triclinic CoSb₃(PO₄)₆ (P1, #1) by r2SCAN+U → average Bader volume of Co 7.3 Å^3, average Bader volume of Sb 8.4 Å^3, average Bader volume of P 2.7 Å^3, average Bader volume of O 15.7 Å^3
KSbTe2S6 (R3) by r2SCAN+rVV10 → average Bader volume of K 22.1 Å^3, average Bader volume of Sb 21.9 Å^3, average Bader volume of Te 22.9 Å^3, average Bader volume of S 32.2 Å^3
triclinic C₈H₁₉ClGaN (P1̄, #2) by r2SCAN+rVV10 → average Bader volume of N 10.4 Å^3, average Bader volume of H 6.8 Å^3, average Bader volume of Ga 11.3 Å^3, average Bader volume of C 9.0 Å^3, average Bader volume of Cl 30.9 Å^3
rhombohedral potassium yttrium sulfate (KY(SO₄)₂) (R3̄, #148) by r²SCAN → average Bader volume of K 20.2 Å^3, average Bader volume of Y 12.6 Å^3, average Bader volume of S 3.5 Å^3, average Bader volume of O 16.5 Å^3
hexagonal Mg₁₄NbSb (P6̄m2, #187) by r²SCAN → average Bader volume of Mg 15.6 Å^3, average Bader volume of Nb 79.2 Å^3, average Bader volume of Sb 50.0 Å^3
tetragonal LaZn₂Si₂ (I4/mmm, #139) by r²SCAN → average Bader volume of La 21.9 Å^3, average Bader volume of Zn 15.1 Å^3, average Bader volume of Si 20.5 Å^3
tetragonal LiAcAgGe₂ (I4̄m2, #119) by r²SCAN → average Bader volume of Li 3.6 Å^3, average Bader volume of Ac 26.3 Å^3, average Bader volume of Ag 23.4 Å^3, average Bader volume of Ge 27.3 Å^3
hexagonal TmAl₃C₃ (P6₃/mmc, #194) by r²SCAN → average Bader volume of Tm 12.8 Å^3, average Bader volume of Al 4.4 Å^3, average Bader volume of C 19.8 Å^3
tetragonal Tb₂Ni₂Sn (P4/mbm, #127) by r²SCAN → average Bader volume of Tb 17.0 Å^3, average Bader volume of Ni 18.4 Å^3, average Bader volume of Sn 27.9 Å^3
CdH2SBr2 (Cmc21) by r2SCAN+rVV10 → average Bader volume of Cd 18.5 Å^3, average Bader volume of H 5.5 Å^3, average Bader volume of S 26.6 Å^3, average Bader volume of Br 36.1 Å^3
orthorhombic LiBiMgO₄ (Imma, #74) by r²SCAN → average Bader volume of Li 3.5 Å^3, average Bader volume of Bi 12.7 Å^3, average Bader volume of Mg 4.7 Å^3, average Bader volume of O 16.2 Å^3
MnPd8Cu2 (C2/m) by r²SCAN → average Bader volume of Mn 10.7 Å^3, average Bader volume of Pd 15.6 Å^3, average Bader volume of Cu 11.3 Å^3
rhombohedral LaRh₂Ir (R3̄m, #166) by r²SCAN → average Bader volume of La 19.6 Å^3, average Bader volume of Rh 17.3 Å^3, average Bader volume of Ir 18.9 Å^3
monoclinic Au₃Sn₅Sb (P2/m, #10) by r²SCAN → average Bader volume of Au 26.1 Å^3, average Bader volume of Sn 24.9 Å^3, average Bader volume of Sb 27.4 Å^3
tetragonal Na₂BaTa₂O₇ (I4/mmm, #139) by r²SCAN → average Bader volume of Na 9.3 Å^3, average Bader volume of Ba 20.3 Å^3, average Bader volume of Ta 9.1 Å^3, average Bader volume of O 15.2 Å^3
orthorhombic Fr₂BeTe₂ (Ibam, #72) by r2SCAN+rVV10 → average Bader volume of Fr 46.2 Å^3, average Bader volume of Be 3.5 Å^3, average Bader volume of Te 53.4 Å^3
beta-rubidium silanide by r²SCAN → average Bader volume of Rb 28.8 Å^3, average Bader volume of Si 20.9 Å^3, average Bader volume of H 13.7 Å^3
rhombohedral AgTeSe (R3m, #160) by r2SCAN+rVV10 → average Bader volume of Ag 19.5 Å^3, average Bader volume of Te 33.4 Å^3, average Bader volume of Se 29.0 Å^3
tetragonal Sr₂Pd₄GaGe₃ (P4̄m2, #115) by r²SCAN → average Bader volume of Sr 18.1 Å^3, average Bader volume of Pd 21.8 Å^3, average Bader volume of Ga 16.8 Å^3, average Bader volume of Ge 19.2 Å^3
orthorhombic AgCuCo₂F₈ (Cmmm, #65) by r2SCAN+U → average Bader volume of Ag 16.0 Å^3, average Bader volume of Cu 8.1 Å^3, average Bader volume of Co 9.5 Å^3, average Bader volume of F 13.0 Å^3
trigonal Nb₃WCr₈ (P3m1, #156) by r²SCAN → average Bader volume of Nb 14.5 Å^3, average Bader volume of W 18.6 Å^3, average Bader volume of Cr 12.7 Å^3
tetragonal Rb₂NaAsCl₆ (I4/m, #87) by r2SCAN+rVV10 → average Bader volume of Rb 28.5 Å^3, average Bader volume of Na 8.6 Å^3, average Bader volume of As 13.6 Å^3, average Bader volume of Cl 32.0 Å^3
monoclinic ScInS₃ (P2₁/m, #11) by r2SCAN+rVV10 → average Bader volume of Sc 10.2 Å^3, average Bader volume of In 18.1 Å^3, average Bader volume of S 31.2 Å^3
Pb2SnCl8 (C2/m) by r2SCAN+rVV10 → average Bader volume of Pb 23.3 Å^3, average Bader volume of Sn 12.6 Å^3, average Bader volume of Cl 30.5 Å^3